When Pt5 Rh6 Ta1 [Cmmm, no. 65] is calculated with mBEEF, the density of states within about 0.4 eV of the Fermi level is 1.067 states/eV per atom.

When Nb1 Sn1 Ti2 [Ama2, no. 40] is calculated with r2SCAN-L, the density of states within about 0.4 eV of the Fermi level is 1.358 states/eV per atom.

We ran r2SCAN on Mn substituting for Cr (9-fold site) in Cr2As [P4/nmm] (1 in 16) (remark: doubtful) and found that its density of states within about 0.4 eV of the Fermi level is 0.577 states/eV per atom, its spin polarisation near the Fermi level is -10.15 % and its largest spin moment on one atom is 3.969 μB.

We ran r2SCAN+SOC on Te-site I (ITe) (site 1 of 4) in Mo3 Te8 Ti1 [Cm, no. 8] (1 out of 16) and found that its density of states within about 0.4 eV of the Fermi level is 0.350 states/eV per atom.

We ran sX-LDA on a neutral Mo vacancy defect (VMo) (next to 11 Al and 1 Ti) in Al8 Mo2 Ti1 [Cm, no. 8] (33-atom simulation cell) and found that its density of states within about 0.4 eV of the Fermi level is 0.343 states/eV per atom.

When Pt-site Ag (AgPt) (next to 12 Pt) in Cu1 Pt7 [Fm-3m, no. 225] (1 out of 28) is calculated with rMS-RPBEl, the density of states within about 0.4 eV of the Fermi level is 1.124 states/eV per atom.

We ran PBEsol on a neutral Fe vacancy defect (VFe) in C15 ZrFe2 [Fd-3m, no. 227] (24-atom simulation cell) and found that its density of states within about 0.4 eV of the Fermi level is 1.018 states/eV per atom, its spin polarisation near the Fermi level is -13.60 %, its net spin moment of the cell is 19.85 μB and its largest spin moment on one atom is 1.681 μB.

We ran rev-vdW-DF2 on B2 Ir3 [Fdd2, no. 43] and found that its density of states within about 0.4 eV of the Fermi level is 0.583 states/eV per atom.

We ran PBEsol on Sn-site Lu (LuSn) in A15 Mo3Sn [Pm-3n, no. 223] (1 out of 8) and found that its density of states within about 0.4 eV of the Fermi level is 0.584 states/eV per atom.

We ran PBEsol on PtCu6 [R-3] and found that its density of states within about 0.4 eV of the Fermi level is 0.332 states/eV per atom.

When hexagonal pentatitanium trisilicide is calculated with r2SCAN+rVV10, the density of states within about 0.4 eV of the Fermi level is 0.633 states/eV per atom.

We ran SG4 on C4 Hf3 Mo3 Nb2 [P3m1, no. 156] and found that its density of states within about 0.4 eV of the Fermi level is 0.700 states/eV per atom.

We ran HSE06 on Al4 C6 Hf2 Zr1 [R-3m, no. 166] and found that its density of states within about 0.4 eV of the Fermi level is 0.094 states/eV per atom.

We ran PBEsol on ordered Hf1.5Zr0.5Ni2Au [Amm2, no. 38] and found that its density of states within about 0.4 eV of the Fermi level is 0.632 states/eV per atom and its energy of mixing from Hf2Ni2Au and Zr2Ni2Au in the P4/mbm structure is 0.817 meV/atom.

When a neutral Sb antisite on the Ti site (SbTi) (next to 4 In, 2 Sb and 6 Ti) in In2 Sb1 Ti5 [I4/mmm, no. 139] (32-atom simulation cell) is calculated with HSE06, the density of states within about 0.4 eV of the Fermi level is 0.473 states/eV per atom.

We ran HSE06 on La2Rh2In [P4/mbm] and found that its density of states within about 0.4 eV of the Fermi level is 0.492 states/eV per atom.